Crystal & Space group & System & Theory & Result \\
\hline
Pd-In compound Pd2In3 & P-3m1 & uniaxial strain ε = -2.4% along [0001] & TM & electronic density of states near the Fermi level (within about 0.2 eV) 0.297 states/eV per atom; strain energy 5.896 meV per atom; uniaxial stress σ (positive in tension) -3.481 GPa \\
CdCuOS & P4/nmm & - & DFT (PBEsol) & formation enthalpy -0.5 eV/atom \\